Simulation summary

Within r2SCAN+rVV10, Ag3CuCl8 in C2/m is found to have a volume of 23.3 Å³/atom. Ca2CuAlO5 in Ima2 was studied in HSE06, where its sizes of the largest moments within atomic spheres (Cu) equals 1.00 μB and its sizes of the largest moments within atomic spheres (O) equals 0.11 μB.